| formula | case | theory | remark | result |
|---|---|---|---|---|
| Ni(dmap)2 adsorbed on Al/Ni-terminated NiAl(110) precovered with 21.9 Ni per nm² | 1.64 nm² cell, dmap: 1-dimethylamino-2-propoxide | rev-vdW-DF2 | - | d_min(Ni_ads-Ni_surf) 2.52 angstrom; shortest O–Ni bond length between adsorbate and surface 2.02 angstrom; longest C–C bond in the adsorbed species 1.52 angstrom; r(Ni–O) within the adsorbate 1.97 angstrom; r(C–O) within the adsorbate 1.45 angstrom; r(Ni–N) within the adsorbate 2.30 angstrom |
| H-capped Si(110) surface, one H per top-layer Si atom | reaction Si-H* + SiH3(NiPr2) → Si-SiH3* + HNiPr2 (ligand exchange on a hydrogen-ended surface), slab model with a 1.25 nm² lateral cell | transition-state theory on r²SCAN+rVV10 | not checked against measurements | log10 of the rate constant in s⁻¹ from the adsorbed state at 100 °C -4.0; log10 of the rate constant in s⁻¹ from the adsorbed state at 200 °C -0.6; log10 of the rate constant in s⁻¹ from the adsorbed state at 300 °C 1.6; log10 of the rate constant in s⁻¹ from the adsorbed state at 400 °C 3.2 |
| reaction CoCp(CO)2* → Co(CO)2* + (Cp)* on Si-terminated CoSi2(111) precovered with 6.1 Co per nm² | slab area 1.49 × 10⁻¹⁴ cm² per cell | RPBE//rev-vdW-DF2 | DFT didn't follow the whole path; the clean surface's value is doubtful | TS energy shift, covered minus clean surface, gas-referenced -1.44 eV |
| amorphous phase of In-Ga-Zn-O with 2:1:1 cation stoichiometry | In atom (bonded to 6 O; 3.38 Å from the defect) at an O vacancy (charge +2; the missing O was bonded to 2 In and 1 Ga; nearest metals In at 2.0 Å, In at 2.3 Å, Ga at 2.5 Å, In at 3.1 Å and In at 3.4 Å) | DFT-r2SCAN | not checked against measurements; a learned potential made the glass; includes a lasting rearrangement of the glass; without the cell's charged background, about 0.2 eV higher per unit of positive charge; with the core hole its sign may differ | In 1s BE shift (initial state only) vs. mean In BE of the defect-free film 0.14 eV; defect-induced initial-state shift in the In 1s binding energy of the same atom -0.11 eV |